Calculated properties

According to r2SCAN+rVV10, the Si2H6 adsorption complex on clean Rh(111) (coverage 1.01 per nm², reacted: split into Si2H2 (on Rh) and 4 × H (on Rh), 4 Si-H bonds opened) has a d_min(Si_ads-Rh_surf) of 2.25 Å and a d_min(H_ads-Rh_surf) of 1.77 Å. According to rev-vdW-DF2, SiH2F2 adsorbed on Si-terminated MnP-type RhSi(011) (axes b < a < c) (remark: some starts fell apart, so it may be short-lived) has a d_min(Si–Rh), adsorbate Si to surface Rh of 2.41 Å, a d_min(H–Rh), adsorbate H to surface Rh of 1.66 Å, a F–Si bond distance in the adsorbate of 1.62 Å and a longest Si-H bond length in the adsorbate of 1.83 Å.